DFT results

1. Cu (Fm-3m), Co solute atom at the (111) surface, unreconstructed stepped (557) surface with 12.4 Å wide terraces and close-packed A-type steps ({100}-type microfacets), one Co every 7.6 Å along the step direction: RPBE on rescaled PBEsol geometries (remark: the same calculation in r2SCAN+rVV10 missed its lab check; the binding is too near zero to tell its sign) energy gain on moving from the preferred terrace site to the preferred step site (positive if more stable at the step) 0.05 eV, change in step energy per unit length on moving Co from the terrace to the step -6 meV/Å, log10 of the step-to-terrace site occupancy ratio (most stable site of each, dilute Boltzmann estimate at 25 °C) 0.8, log10 of the step-to-terrace site occupancy ratio (most stable site of each, dilute Boltzmann estimate at 200 °C) 0.5, log10 of the step-to-terrace site occupancy ratio (most stable site of each, dilute Boltzmann estimate at 400 °C) 0.4
2. hydroxylated (-111) face of monoclinic-phase ZrO2 bearing 4.5 bridging OH groups per square nanometer, C atom (bonded to 3 H and C; one of 2 alike) of intact adsorbed iPrOH, surface concentration Γ = 0.75 nm⁻²: r2SCAN ΔSCF on r2SCAN+rVV10 geometries (remark: not checked against measurements; a bond of the surface opens) carbon 1s binding-energy shift relative to gas-phase (CH3)2CHOH C bonded to 3 H and C, averaged over 2 such atoms -0.80 eV, initial-state part of the C 1s shift (relative to C bonded to 3 H and C in gaseous iPrOH, a mean over 2 such atoms) 0.43 eV, final-state (screening) part of the C 1s shift (relative to C bonded to 3 H and C in gaseous iPrOH, a mean over 2 such atoms) -1.23 eV
3. HfSiO4 (I41/amd), Bi on Hf's site, net spin 0 μB at charge +1 and 1 μB at charge 0: hybrid DFT (HSE06) mass-weighted displacement ΔQ between charge states +1 and 0 1.49 amu^½ Å, maximum ionic displacement between the +1 and 0 charge states 0.09 Å
4. hydroxylated m-HfO2(-111) with 2.3 terminal and 2.3 bridging OH groups per nm², band of the bend of OH bonded to Hf (one mode per cell) at the reacting site before the step O-H* + AlMe3 → O-AlMe2* + CH4, slab model with a cell area of 1.3 nm²: DFT (PBEsol) (remark: not checked against measurements) IIR per cell (E ⊥ surface) 18 km/mol
5. amorphous In-Ga-Zn oxide (In:Ga:Zn = 1:4:1), In atom (bonded to 5 O; to 6 O without the defect; 2.52 Å from the defect) at an O vacancy holding one H (charge -1; as H on metal; the missing O was bonded to 1 In and 3 Ga; nearest metals Ga at 1.8 Å, Ga at 2.0 Å, In at 2.5 Å, Ga at 2.5 Å and Ga at 3.1 Å): DFT (r2SCAN) (remark: such values missed their lab check, which had only other elements; a learned potential made the glass; metals trap two of the electrons, and in HSE06 such forms are almost never as stable as charge +1) ¹¹⁵In quadrupolar coupling constant C_Q 197 MHz, asymmetry parameter η of the electric field gradient tensor 0.55
6. the reaction NH3* → NH2* + H* on Ru(0001) precovered with 6.9 CH3 per nm², 1.02 nm² cell: r2SCAN+rVV10//rev-vdW-DF2 (remark: the same calculation in rev-vdW-DF2 missed its lab check on clean surfaces' barriers) activation energy from the adsorbed reactant 1.23 eV, ETS − E(separately adsorbed products) 1.06 eV, apparent activation energy relative to the gas-phase reactant 0.31 eV, transition-state energy relative to that on the clean surface, both referenced to the gas phase 0.38 eV
7. unpassivated (110) face of rutile-structured GeO2, ordered monolayer of the phosphonic acid C12H27O3P (R-PO(OH)2 → RPO3H* + H*, R = dodecyl, H* on a surface anion), 3.74 molecules/nm², 2 per cell: optB88-vdW on rev-vdW-DF2 geometries (remark: not checked against measurements; sensitive to the slab's thickness) ΔE_rxn per molecule (vs uncoated surface + gas, negative if favourable) -4.02 eV
8. amorphous indium-zinc oxide (1:3 In:Zn), O atom (bonded to 2 In and 2 Zn; 2.56 Å from the defect) at two interstitial H from a split H2 (charge 0; as one H on metal and a hydroxyl; the metals nearest to either H are Zn at 1.6 Å, Zn at 1.7 Å, Zn at 2.5 Å, Zn at 2.5 Å and In at 2.7 Å): DFT (r2SCAN) (remark: not checked against measurements; a learned potential made the glass; includes a lasting rearrangement of the glass; with the core hole its sign may differ) initial-state chemical shift of the O 1s binding energy from its mean in the defect-free film -0.10 eV, defect-induced initial-state shift in the O 1s binding energy of the same atom -0.28 eV
9. SiH3(NiPr2)/GaN(10-10) adsorption system with a bare substrate, molecularly adsorbed at 1.01 per nm²: r2SCAN+rVV10 (remark: at best metastable, as a reacted form is lower in r2SCAN+rVV10) shortest N-Ga bond length between adsorbate and surface 2.29 Å, largest Δr(Si–N) upon adsorption 0.073 Å, largest Δr(C–N) upon adsorption 0.059 Å, largest Δr(Si–H) upon adsorption -0.021 Å
10. hydroxylated α-Al2O3 (0001) facet with bridge-bonded OH at a surface concentration of 15.3/nm², N atom (in a molecule with no bond to the surface; bonded to 2 H and C; accepting an H bond from O, donating an H bond to O) of intact adsorbed BuNH2, surface concentration Γ = 0.73 nm⁻²: r2SCAN ΔSCF on r2SCAN+rVV10 geometries binding energy Eb of the nitrogen 1s level with respect to the vacuum level of the surface without adsorbates (calibrated to one measured line) 403.86 eV
11. amorphous indium-zinc oxide (5:1 In:Zn), Zn atom (bonded to 5 O; 3.71 Å from the defect) at an O vacancy holding one H (charge -1; as H on metal; the missing O was bonded to 4 In; nearest metals In at 1.9 Å, In at 2.0 Å, In at 2.3 Å, In at 2.9 Å and Zn at 3.7 Å): LAK on r2SCAN geometries (remark: such values missed their lab check; a learned potential made the glass; it may ionize in a larger cell; metals trap two of the electrons, and in HSE06 such forms are almost never as stable as charge +1; the sign means little, as η is near 1) ⁶⁷Zn C_Q 17.5 MHz
12. zinc-blende GaAs (F-43m), Sn on Ga's site next to a vacancy of Ga, charge -1, spin 1/2, about C1 symmetry, nucleus: As with 3 Ga at 2.45 to 2.46 Å, with the most spin: PBEsol on HSE06 geometries (remark: probably depends on the cell's size; sensitive to the k-mesh; rough, as it's sensitive to the k-mesh) arsenic-75 quadrupolar coupling constant CQ 28.9 MHz
13. regular As-As bond with added NH near the interface of Al2O3 on As-terminated GaAs(001), 1.0 Å deep in GaAs, interface 1, top As-terminated GaAs(001)/Al2O3 interface: HISS (remark: one site in one model; a lower structure may be missing; the passivant doesn't stay bonded at the defect; includes a wider rearrangement of the stack; not checked against measurements) energy released on binding a free NH radical (positive if bound), charge -1 throughout 5.11 eV, NH removal energy to a free NH radical with EF at the GaAs valence-band maximum 3.41 eV, energy to remove the bound NH as a free radical, with EF at mid-gap of GaAs 4.63 eV, binding energy of NH (positive for bound) referenced to the free NH radical, EF at the conduction-band minimum of GaAs 6.25 eV
14. AlNi (Pm-3m), In randomly substituted for Al, 12% of Al sites, equivalent to 6.1 per 100 total lattice sites: DFT (PBEsol) minimum In–In nearest-neighbor distance 2.90 Å, closest In···Al contact 2.85 Å, closest In···Ni contact 2.51 Å, minimum Al–Al nearest-neighbor distance 2.78 Å, closest Al···Ni contact 2.38 Å, minimum Ni–Ni nearest-neighbor distance 2.63 Å
15. substitutional Na on the Ni site in amorphous Ni50Ta50, averaged over sites: DFT (r2SCAN) (remark: not checked against measurements; a learned potential made the glass; only 1 site gave a value; sites were chosen for an easy hop of the host's atom) Eb(solute–V_Ni), neighbouring pair, positive for attraction 0.00 eV
16. Al-doped ferroelectric orthorhombic ZrO2 (Pca2_1, 12.5% of cation sites) with charge-compensating vacancies on 3.12% of the O sites and the dopants successively filling adjacent cation planes perpendicular to the a axis, polarization flipped uniformly in a stress-free Zr28Al4O62 cell, Pbcm route with oxygen moving to the other side of the cation planes: HSE06 on r2SCAN+rVV10 geometries (remark: the polar phase is strongly distorted) computed electronic band gap (at the transition state) 4.3 eV
17. Co (Fm-3m), freestanding NW (wire axis ∥ [111], D = 0.47 nm), periodic cell containing 10 atoms: r2SCAN on rescaled PBEsol geometries (remark: this method missed its lab check on elements' work functions; partly reconstructed from the ideal cut; the density wasn't fully converged) electron work function 4.15 eV
18. Er-substituted polar orthorhombic HfO2 with Er on 6.25% of cation sites and 1.56% of the O sites vacant to compensate it, Hf30Er2O63 SQS (one configuration), (111) film strained biaxially by +2%, collective polarization reversal, o-t-o path: r2SCAN+rVV10 (remark: the tetragonal structure is distorted) average relative displacement of anions and cations on polarization reversal 0.495 Å, anion effective charge Z_eff averaged over its displacement -1.93 e
19. gaseous Co(SiClF2)Cl: r2SCAN-D4//ωB97X-D3(BJ) (remark: a ground state's spin is unsure) doublet energy relative to the quartet state -8.0 kJ mol⁻¹
20. NiFe (P4/mmm), cleavage fracture on (001) planes, L1_0 phase, Ni/Fe terminations, interlayer spacing of 1.77 Å at the cleavage plane: r2SCAN+rVV10 on rescaled PBEsol geometries (remark: not checked against measurements) relaxed W_sep (1×1 cell, total for the two surfaces) 5.96 J m⁻², unrelaxed work of separation (both surfaces combined) 6.02 J m⁻², peak tensile stress in unrelaxed cleavage, approximated by the stress at PBEsol's peak-stress opening 37.5 GPa
21. luzonite Ga3AlAs4 (P-43m), Mo on Ga's site, an ordered alloy: r2SCAN with HSE06 band edges 0–0 transition energy for hole capture starting from charge state 0 0.92 eV, relaxation energy for hole capture in charge state 0 0.06 eV, emission FWHM at 300 K for hole capture in charge state 0 0.13 eV
22. MoF6 adsorbed on Mo(110) precovered with 10.7 O per nm², 1.12 nm² cell: rev-vdW-DF2 (remark: the layer rearranges into a higher form than its reference, and a lower one may exist; an adsorbed state may be short-lived; the layer has a lower arrangement that the search missed) minimum adsorbate–surface F–Mo distance 2.16 Å, longest Mo–F bond in the adsorbed species 2.12 Å
23. K-substituted polar orthorhombic Hf0.5Zr0.5O2 with K on 6.25% of cation sites and 4.69% of the O sites vacant to compensate it, zero stress, one Hf15Zr15K2O61 special quasirandom structure (SQS): DFT-LDA (remark: a more distorted form of the stress-free polar phase is lower) mean static relative permittivity at constant strain 22.0, static dielectric constant along the long a axis at fixed strain 20.0, static dielectric constant along b at fixed strain 22.7, static dielectric constant along the polar c axis at fixed strain 23.4
24. sphalerite (ZnS), chromium interstitial, at the lowest point of the migration energy curve: DFT (r2SCAN) (remark: not checked against measurements) principal value of the isotropic elastic dipole tensor, P, for q = +1 and EF = E_VBM (positive = expansive) 8.2 eV